Calculated properties

DFT (PBEsol) predicts that Au5In (space group #189) has a volume of 17.6 Å³/atom.
PET-OMat-S (machine-learned potential) predicts that Ni5Cu (space group #123) (on the lattice of Ni5Ag) has a lowest optical phonon at the zone centre (negative if imaginary) of 92.31 cm⁻¹.